When the (001) surface plane of MnFe<sub>2</sub>Co<sub>2</sub> (space group Fmmm) (9.9-Å-thick slab) is calculated with DFT (r2SCAN), the work function is 4.5 eV.
When a film, in (001) orientation, of CoRh<sub>2</sub>Te<sub>4</sub> (about 12 Å thick, orientation given in the ordered crystal's axes, with sulfur in place of the outermost tellurium) is calculated with HISS (remark: doubtful: this k-mesh is coarse for a metal), the work function is 5.5 eV.
We ran vdW-DF-cx on the (001) surface plane of TaW<sub>2</sub> (space group C2/m) (6.1-Å-thick slab) and found that its work function is 3.5 eV.
We ran DFT (r2SCAN) on the (101) surface plane of Mg<sub>5</sub>Pd (space group P4/mmm) (12.4-Å-thick slab) and found that its work function is 3.6 eV.
When the (100) surface plane of SrCu<sub>2</sub>AsSb (space group P4/nmm) (8.8-Å-thick slab) is calculated with hybrid DFT (HSE06), the work function is 4.2 eV.
We ran optB88-vdW on a film, in (001) orientation, of NiSi (approx. thickness 11 Å, Hf instead of the outermost Ni) and found that its work function is 4.6 eV.
When the (110) surface of IrCoAl2 (space group P4/mmm) (6.2 Å film) is calculated with DFT (PBEsol), the work function is 5.0 eV.
When a film, in (11-20) orientation, of Sc<sub>2</sub>InS (about 9 Å thick, orientation given in the ordered crystal's axes, with oxygen in place of the outermost sulfur) is calculated with DFT (r2SCAN), the work function is 2.9 eV.
We ran HSEsol on the (10-10) surface plane of SrMg<sub>2</sub>Au<sub>4</sub>Al (space group R-3m) (5.2-Å-thick slab) and found that its work function is 3.7 eV.
When the (11-20) surface plane of AgCu (space group R-3m) (6.9-Å-thick slab) is calculated with DFT (PBEsol), the work function is 4.3 eV.
We ran BLYP on the (11-20) surface of CoAl3 (space group P-3m1) (8.4 Å film) and found that its work function is 3.4 eV.
When the (10-11) surface of ScPd3Au3 (space group R-3) (11.8 Å film) is calculated with DFT (r2SCAN), the work function is 4.7 eV.
When the (110) surface plane of MgTiZn<sub>2</sub> (space group Fm-3m) (6.7-Å-thick slab) is calculated with DFT (r2SCAN), the work function is 4.5 eV.
We ran DFT (r2SCAN) on the (100) surface plane of PdPtGe (space group P4/nmm) (5.7-Å-thick slab) and found that its work function is 4.8 eV.
When the (10-10) surface of Ca3IrAl3Si2 (space group P-62m) (11.8 Å film) is calculated with DFT (PBEsol), the work function is 3.0 eV.
We ran DFT (PBEsol) on the (10-10) surface of Ti3Pd4In2 (space group P-3m1) (7.7 Å film) and found that its work function is 4.3 eV.
When the (11-20) surface plane of CrMoCN (space group P3m1) (4.2-Å-thick slab) is calculated with DFT (PBEsol), the work function is 4.4 eV.
When the (100) surface of FePtNi (space group C2) (8.5 Å film) is calculated with HSE03, the work function is 4.7 eV.
We ran rev-vdW-DF2 on the (010) surface of Ti4Mo (space group P21/m) (4.4 Å film) and found that its work function is 3.8 eV.
We ran HSE12s on a film, in (100) orientation, of SrPt<sub>2</sub>ZnGe (thickness: approx. 9 Å, indexing: ordered cell) and found that its work function is 3.7 eV.
When the (100) surface plane of CaAuAl (space group P4/nmm) (19.3-Å-thick slab) is calculated with MS-B86bl, the work function is 3.4 eV.
We ran TASK on a film, in (100) orientation, of ordered W<sub>0.5</sub>Mo<sub>0.5</sub> (approx. thickness 8 Å, Nb instead of the outermost Mo) and found that its work function is 3.4 eV.
We ran hybrid DFT (HSE06) on the (010) surface of TiTaNi2Si2 (space group Amm2) (3.9 Å film) and found that its work function is 4.5 eV.
We ran hybrid DFT (HSE06) on a (010) film of Ti5TaCo6 (about 12 Å thick ({110} on the underlying cubic axes), with Pt for the outermost Co) (remark: doubtful) and found that its work function is 4.5 eV.